Relaxed structures from a DFT study of the aqueous equilibrium [TaO(OH)3(H2O)2] + C5H9NO2 ⇌ [Ta(C5H9NO2)(OH)5] + H2O; ligand, in any protonation state: L-prolinate

They can include metastable forms and fragments. Learned potentials proposed many of the starting structures.

A dissolved species (5 C, 12 H, 1 N, 6 O and 1 Ta atoms, singlet), relaxed in B3LYP-D4 in a continuum of water:
25
pbc="F F F"
Ta 0.815 -1.519 -1.034
O 1.181 -1.261 1.005
C 1.031 -0.172 1.696
O 1.276 -0.1 2.899
C 0.564 1.055 0.911
C -0.659 1.752 1.533
C -1.833 1.122 0.779
C -1.296 1.026 -0.646
N 0.157 0.674 -0.479
H 1.435 1.726 0.869
H -0.608 2.831 1.327
H -0.7 1.613 2.622
H -2.754 1.719 0.833
H -2.051 0.117 1.175
H -1.804 0.273 -1.261
H -1.367 2 -1.153
H 0.701 1.234 -1.137
O -0.94 -2.066 -0.39
O 1.486 -3.329 -1.249
O 2.585 -0.717 -1.215
O 0.234 -1.069 -2.799
H -1.279 -2.031 0.515
H 0.928 -4.107 -1.098
H 3.181 -0.42 -0.512
H -0.284 -0.351 -3.19

A dissolved species (5 C, 14 H, 1 N, 7 O and 1 Ta atoms, singlet), relaxed in B3LYP-D4 in a continuum of water:
28
pbc="F F F"
Ta -2.779 -0.348 -0.067
O 0.105 -2.004 1.438
C 0.306 -1.242 0.481
O -0.589 -0.636 -0.203
C 1.756 -0.972 0.061
C 2.556 -0.185 1.118
C 2.361 1.278 0.704
C 2.458 1.216 -0.815
N 1.767 -0.084 -1.162
H 2.221 -1.933 -0.192
H 3.618 -0.465 1.051
H 2.204 -0.408 2.133
H 1.367 1.641 1.011
H 3.12 1.949 1.129
H 1.96 2.033 -1.351
H 3.498 1.131 -1.153
H 0.776 0.083 -1.411
O -2.402 1.079 1.251
O -2.989 -1.574 -1.593
O -4.714 -0.169 0.106
O -2.377 1.027 -1.471
O -2.602 -1.739 1.292
H 2.21 -0.546 -1.964
H -2.276 2.013 1.036
H -2.902 -1.338 -2.527
H -5.085 0.391 0.804
H -1.873 1.824 -1.254
H -1.695 -2.022 1.547

A dissolved species (5 C, 10 H, 1 N, 5 O and 1 Ta atoms, singlet), relaxed in B3LYP-D4 in a continuum of water:
22
pbc="F F F"
Ta -1.243 -0.996 -1.37
O 0.796 -1.298 -1.533
C 1.75 -0.645 -0.926
O 2.933 -0.954 -1.006
C 1.295 0.562 -0.114
C 1.641 0.471 1.391
C 0.311 0.091 2.053
C -0.705 0.858 1.217
N -0.195 0.69 -0.189
H 1.767 1.441 -0.577
H 1.974 1.457 1.745
H 2.449 -0.249 1.58
H 0.265 0.372 3.114
H 0.128 -0.992 1.973
H -0.697 1.929 1.47
H -1.735 0.486 1.296
H -0.434 1.526 -0.73
O -1.512 -1.992 -3.016
O -2.621 0.358 -1.563
O -1.748 -2.08 -0.09
H -1.192 -1.658 -3.869
H -3.225 0.625 -0.855

A dissolved species (5 C, 14 H, 1 N, 7 O and 1 Ta atoms, singlet), relaxed in B3LYP-D4 in a continuum of water:
28
pbc="F F F"
Ta -1.751 -0.469 1.808
O -1.815 0.467 -2.058
C -0.956 0.293 -1.192
O -1.041 -0.558 -0.231
C 0.323 1.139 -1.267
C 1.151 0.853 -2.526
C 1.901 -0.434 -2.154
C 2.22 -0.278 -0.658
N 1.286 0.808 -0.164
H 0.027 2.193 -1.172
H 1.852 1.686 -2.69
H 0.518 0.753 -3.416
H 1.252 -1.309 -2.314
H 2.814 -0.578 -2.748
H 3.247 0.059 -0.471
H 2.028 -1.186 -0.075
H 1.828 1.653 0.05
O -1.171 -2.331 1.925
O -1.879 1.468 1.542
O 0.195 0.016 2.241
O -2.479 -0.39 3.606
O -3.509 -0.872 1.019
H 0.816 0.527 0.743
H -0.284 -2.713 1.96
H -1.142 2.093 1.516
H 0.778 -0.71 2.506
H -2.574 -1.182 4.156
H -3.635 -0.999 0.067

A dissolved species (5 C, 14 H, 1 N, 7 O and 1 Ta atoms, singlet), relaxed in B3LYP-D4 in a continuum of water:
28
pbc="F F F"
Ta 1.959 -1.081 -2.441
O 1.133 -0.318 -0.398
C 0.266 0.538 -0.068
O -0.309 1.339 -0.844
C -0.09 0.581 1.423
C -0.686 -0.734 1.956
C -2.192 -0.559 1.734
C -2.426 0.897 2.122
N -1.181 1.604 1.631
H 0.806 0.896 1.974
H -0.462 -0.826 3.029
H -0.261 -1.603 1.439
H -2.45 -0.722 0.675
H -2.799 -1.24 2.346
H -3.304 1.368 1.664
H -2.462 1.025 3.211
H -1.343 2.051 0.711
O 2.726 -2.584 -1.43
O 2.523 -1.512 -4.07
O 0.104 -1.789 -2.559
O 0.875 0.801 -3.131
O 3.37 0.249 -1.978
H 3.23 0.823 -1.211
H 1.488 1.517 -3.364
H -0.888 2.345 2.279
H -0.551 -1.591 -1.875
H 0.341 1.139 -2.349
H 2.581 -2.614 -0.472

A dissolved species (5 C, 12 H, 1 N, 6 O and 1 Ta atoms, singlet), relaxed in B3LYP-D4 in a continuum of water:
25
pbc="F F F"
Ta 0.29 -3.001 1.073
O -0.097 -0.318 1.286
C -0.554 -0.482 0.137
O -0.616 -1.636 -0.404
C -1.055 0.697 -0.685
C -0.217 0.961 -1.954
C 0.833 1.976 -1.489
C 0.036 2.896 -0.573
N -0.91 1.954 0.139
H -2.117 0.533 -0.908
H 0.212 0.032 -2.351
H -0.865 1.402 -2.725
H 1.637 1.475 -0.926
H 1.289 2.531 -2.32
H -0.581 3.601 -1.143
H 0.624 3.438 0.176
H -0.527 1.674 1.059
O 1.114 -3.392 2.829
O -1.476 -2.911 1.949
O 1.988 -2.263 0.381
O 0.205 -4.536 0.198
H -1.82 2.395 0.318
H 2.074 -3.515 2.86
H -1.767 -2.127 2.436
H 2.3 -1.383 0.637

A dissolved species (5 C, 14 H, 1 N, 7 O and 1 Ta atoms, singlet), relaxed in B3LYP-D4 in a continuum of water:
28
pbc="F F F"
Ta 2.184 -0.39 -1.092
O 1.449 -0.186 0.926
C 0.504 -0.646 1.664
O 0.636 -1.557 2.486
C -0.877 -0.004 1.539
C -1.991 -0.965 1.093
C -3.056 -0.016 0.539
C -2.235 1.015 -0.231
N -0.942 1.134 0.546
H -1.129 0.418 2.522
H -1.618 -1.636 0.304
H -2.343 -1.577 1.934
H -3.603 0.467 1.364
H -3.784 -0.519 -0.112
H -1.973 0.656 -1.234
H -2.697 2.006 -0.311
H -0.899 2.029 1.045
O 3.131 -1.961 -0.378
O 2.885 -0.655 -2.887
O 3.567 0.896 -0.58
O 0.992 1.238 -1.438
O 0.53 -1.35 -1.509
H -0.134 1.139 -0.134
H 3.072 -2.237 0.547
H 3.75 -0.299 -3.142
H 3.534 1.857 -0.481
H 1.395 2.113 -1.343
H -0.349 -0.969 -1.64

A dissolved species (5 C, 12 H, 1 N, 6 O and 1 Ta atoms, singlet), relaxed in B3LYP-D4 in a continuum of water:
25
pbc="F F F"
Ta -2.273 0.537 1.407
O -0.272 0.24 1.917
C 0.941 0.57 1.61
O 1.608 1.395 2.228
C 1.546 -0.097 0.381
C 1.445 0.777 -0.893
C 1.231 -0.223 -2.06
C 1.287 -1.617 -1.424
N 0.864 -1.367 -0.01
H 2.594 -0.347 0.596
H 2.358 1.375 -1.004
H 0.595 1.469 -0.814
H 1.998 -0.125 -2.84
H 0.25 -0.058 -2.527
H 2.309 -2.018 -1.394
H 0.615 -2.357 -1.875
H -0.19 -1.249 0.024
O -3.919 0.948 0.442
O -1.855 2.466 1.568
O -1.81 -0.904 0.078
O -2.962 -0.133 2.894
H -2.47 -1.199 -0.567
H -3.9 1.314 -0.456
H 1.111 -2.145 0.614
H -1.101 2.749 2.106

A dissolved species (5 C, 10 H, 1 N, 5 O and 1 Ta atoms, singlet), relaxed in B3LYP-D4 in a continuum of water:
22
pbc="F F F"
Ta -0.315 -0.394 -2.043
O 0.706 -1.812 -0.939
C 1.188 -1.688 0.269
O 1.715 -2.61 0.879
C 1.067 -0.295 0.876
C 0.227 -0.249 2.175
C -1.121 0.324 1.721
C -0.711 1.332 0.656
N 0.385 0.621 -0.092
H 2.095 0.052 1.057
H 0.15 -1.238 2.646
H 0.709 0.432 2.891
H -1.751 -0.463 1.277
H -1.683 0.795 2.539
H -1.516 1.621 -0.031
H -0.294 2.242 1.114
H 1.058 1.315 -0.429
O -2.006 -0.718 -1.713
O 0.09 -1.368 -3.672
O -0.19 1.425 -2.709
H -0.8 2.139 -2.471
H 0.997 -1.464 -4.002

A dissolved species with 12 outer waters (5 C, 36 H, 1 N, 18 O and 1 Ta atoms, singlet), relaxed in B3LYP-D4 in a continuum of water:
61
pbc="F F F"
Ta 0.918 -0.237 -0.574
O 1.018 -0.601 1.508
C 1.029 0.323 2.417
O 1.381 0.113 3.582
C 0.602 1.722 1.98
C -0.645 2.231 2.734
C -1.792 1.883 1.782
C -1.187 2.181 0.413
N 0.242 1.742 0.532
H 1.468 2.371 2.159
H -0.567 3.321 2.859
H -0.739 1.779 3.731
H -2.702 2.47 1.968
H -2.047 0.816 1.861
H -1.68 1.654 -0.412
H -1.211 3.261 0.204
H 0.83 2.433 0.066
O -0.928 -0.799 -0.378
O 1.57 -1.917 -1.186
O 2.638 0.562 -0.38
O 0.491 0.777 -2.222
H -1.599 -0.964 0.323
H 1.058 -2.765 -1.362
H 3.163 1.188 0.194
H -0.445 0.955 -2.404
O 3.648 1.838 3.843
H 3.448 2.647 4.339
H 2.839 1.291 3.92
O 2.501 4.422 0.074
H 1.705 4.636 0.584
H 2.167 4.046 -0.777
O 0.922 -0.682 -4.558
H 1.213 -0.073 -5.254
H 0.871 -0.134 -3.742
O 3.984 2.317 1.093
H 3.838 2.192 2.059
H 3.464 3.116 0.838
O -1.651 -1.609 -4.799
H -2.217 -0.862 -5.043
H -0.733 -1.238 -4.772
O 0.171 -4.105 -1.654
H -0.67 -3.659 -1.915
H -0.007 -4.488 -0.759
O -2.009 -2.512 -2.235
H -1.944 -2.168 -3.16
H -1.607 -1.818 -1.659
O -0.547 -2.825 2.409
H -1.408 -2.448 2.118
H 0.105 -2.154 2.125
O -4.13 -3.035 -0.61
H -4.181 -3.992 -0.468
H -3.428 -2.91 -1.297
O 1.682 3.309 -2.306
H 1.04 3.86 -2.778
H 1.274 2.412 -2.28
O -0.196 -5.064 0.892
H -0.336 -4.26 1.457
H -0.992 -5.603 1.019
O -2.842 -1.671 1.356
H -3.45 -1.088 1.833
H -3.392 -2.19 0.713

A dissolved species with 12 outer waters (5 C, 36 H, 1 N, 18 O and 1 Ta atoms, singlet), relaxed in B3LYP-D4 in a continuum of water:
61
pbc="F F F"
Ta 0.268 0.247 -0.593
O 0.536 0.637 1.507
C 0.264 1.758 2.081
O 0.558 2.006 3.258
C -0.42 2.815 1.218
C -1.753 3.313 1.808
C -2.79 2.432 1.106
C -2.239 2.344 -0.313
N -0.747 2.275 -0.139
H 0.308 3.634 1.119
H -1.9 4.368 1.533
H -1.771 3.24 2.904
H -3.805 2.854 1.13
H -2.822 1.431 1.566
H -2.6 1.475 -0.875
H -2.481 3.254 -0.883
H -0.321 2.913 -0.832
O -1.349 -0.606 0.064
O 1.272 -1.427 -0.503
O 1.884 1.292 -0.744
O -0.287 0.407 -2.424
H -1.625 -0.919 0.962
H 0.963 -2.232 -0.003
H 2.592 1.378 -0.056
H -0.647 -0.364 -2.945
O -2.662 -2.421 -1.493
H -2.15 -2.408 -2.33
H -2.247 -1.691 -0.971
O 0.776 2.392 -3.996
H 0.215 2.497 -4.779
H 0.38 1.639 -3.495
O 0.692 -1.702 3.048
H 0.804 -2.405 2.374
H 0.731 -0.866 2.536
O -2.072 -1.779 2.403
H -2.157 -2.639 1.939
H -1.171 -1.8 2.797
O 0.596 -3.573 0.94
H 1.129 -4.361 0.755
H -0.351 -3.842 0.824
O -0.978 -1.868 -3.677
H -1.148 -1.889 -4.63
H -0.081 -2.273 -3.543
O 3.989 -1.401 -0.04
H 4.161 -2.134 0.57
H 3.017 -1.439 -0.216
O -2.064 -3.999 0.637
H -2.488 -4.87 0.649
H -2.322 -3.569 -0.219
O 0.371 4.246 -2.004
H 0.505 3.656 -2.787
H -0.347 4.842 -2.262
O 2.92 0.618 3.708
H 2.678 -0.321 3.671
H 2.053 1.085 3.654
O 3.898 1.128 1.1
H 4.048 0.214 0.761
H 3.562 0.991 2.015
O 1.512 -2.696 -2.987
H 1.612 -3.638 -2.783
H 1.499 -2.247 -2.111

A dissolved species with 12 outer waters (5 C, 38 H, 1 N, 19 O and 1 Ta atoms, singlet), relaxed in B3LYP-D4 in a continuum of water:
64
pbc="F F F"
Ta -1.702 -0.713 -0.092
O 0.613 -3.478 0.58
C 0.991 -2.474 -0.047
O 0.224 -1.582 -0.544
C 2.492 -2.243 -0.239
C 3.22 -2.063 1.1
C 2.886 -0.61 1.468
C 2.902 0.135 0.124
N 2.742 -0.941 -0.929
H 2.895 -3.063 -0.85
H 4.301 -2.193 0.939
H 2.889 -2.794 1.847
H 1.883 -0.556 1.919
H 3.602 -0.178 2.179
H 2.083 0.855 0.016
H 3.854 0.643 -0.069
H 1.988 -0.687 -1.602
O -0.924 0.12 1.524
O -2.245 -1.261 -1.929
O -3.471 -0.047 0.239
O -0.865 0.912 -1.042
O -1.967 -2.416 0.825
H 3.619 -1 -1.496
H -0.539 1.024 1.523
H -2.918 -0.709 -2.374
H -3.695 0.617 0.962
H -0.358 1.517 -0.47
H -1.207 -3.033 0.876
O 3.377 1.14 -3.833
H 2.484 0.88 -3.496
H 3.52 2.042 -3.509
O -2.998 0.831 4.485
H -2.708 1.521 5.1
H -2.217 0.236 4.384
O -2.643 2.748 -1.847
H -2.25 3.301 -2.539
H -1.957 2.053 -1.635
O 0.402 -3.356 3.479
H 0.507 -3.396 2.51
H -0.032 -2.491 3.646
O 4.956 -0.765 -2.658
H 4.492 -0.02 -3.118
H 5.737 -0.365 -2.246
O -0.785 -0.822 3.985
H -0.041 -0.365 4.407
H -0.795 -0.483 3.044
O -0.405 -2.028 -3.775
H -0.824 -2 -4.647
H -1.126 -1.8 -3.132
O -0.022 2.656 1.052
H -0.841 3.208 1.028
H 0.673 3.194 1.458
O -3.989 1.772 2.073
H -3.457 2.519 1.718
H -3.57 1.502 2.925
O -2.516 3.73 0.725
H -2.629 3.495 -0.231
H -2.754 4.667 0.8
O 0.982 0.207 -2.922
H 0.559 -0.571 -3.354
H 0.302 0.53 -2.277
O -4.46 0.631 -2.312
H -4.347 0.366 -1.374
H -3.922 1.45 -2.354

A dissolved species with 12 outer waters (5 C, 38 H, 1 N, 19 O and 1 Ta atoms, singlet), relaxed in B3LYP-D4 in a continuum of water:
64
pbc="F F F"
Ta -1.416 -1.036 0.534
O 1.622 -1.822 2.388
C 1.705 -1.261 1.281
O 0.716 -0.839 0.594
C 3.07 -1.047 0.65
C 3.99 -0.027 1.35
C 4.856 0.568 0.206
C 4.332 -0.073 -1.092
N 2.954 -0.516 -0.736
H 3.567 -2.026 0.581
H 4.585 -0.519 2.128
H 3.384 0.756 1.829
H 4.744 1.66 0.169
H 5.924 0.345 0.337
H 4.282 0.608 -1.951
H 4.903 -0.968 -1.371
H 2.305 0.304 -0.75
O -1.46 0.429 1.911
O -1.177 -2.224 -0.994
O -3.35 -1.201 0.57
O -1.271 0.5 -0.816
O -1.099 -2.396 1.907
H 2.532 -1.229 -1.379
H -1.039 1.302 1.762
H -1.628 -2.156 -1.876
H -3.852 -0.648 1.222
H -1.722 1.338 -0.578
H -0.225 -2.409 2.347
O 1.432 -2.353 -2.24
H 0.58 -2.331 -1.752
H 1.284 -1.775 -3.026
O -4.781 -1.559 -1.753
H -5.244 -0.726 -1.933
H -4.304 -1.406 -0.901
O 3.796 -3.019 3.63
H 4.54 -2.402 3.562
H 3.053 -2.56 3.175
O -0.144 2.848 1.337
H 0.499 2.576 0.641
H 0.335 3.42 1.954
O -4.898 2.79 1
H -5.09 3.586 1.518
H -4.011 2.953 0.596
O -4.184 0.566 2.492
H -4.512 1.364 2.015
H -3.205 0.662 2.467
O -2.544 -1.987 -3.331
H -3.399 -1.816 -2.869
H -2.194 -1.094 -3.546
O -0.841 -0.102 4.528
H -1.59 0.25 5.03
H -1.076 0.067 3.583
O -2.419 3.006 -0.159
H -1.642 3.167 0.428
H -2.339 3.651 -0.877
O -1.266 0.461 -3.469
H -1.271 0.513 -2.469
H -1.629 1.3 -3.788
O 1.174 1.712 -0.824
H 1.229 2.275 -1.61
H 0.313 1.222 -0.906
O 1.076 -0.602 -4.353
H 1.781 0.061 -4.302
H 0.255 -0.129 -4.068
